At the LAK level, K2Ga2O2TeS (space group Pmm2, #25) (2:2 superlattice) (remark: doubtful: the k-mesh, or the interpolation on it, may be too coarse) shows a DOS near E_F (about ±0.4 eV) of 0.146 states/eV per atom.

According to PBEsol, Hf2Zr2C (space group P4/mmm, #123) (1:1 superlattice) has a DOS near E_F (about ±0.4 eV) of 1.068 states/eV per atom.

According to LDA, VZnCd2 (space group P4/mmm) has a DOS near E_F (about ±0.4 eV) of 0.695 states/eV per atom.

According to HSE06, Hf2OsAl3 (space group P63/mmc) has a DOS near E_F (about ±0.4 eV) of 0.465 states/eV per atom.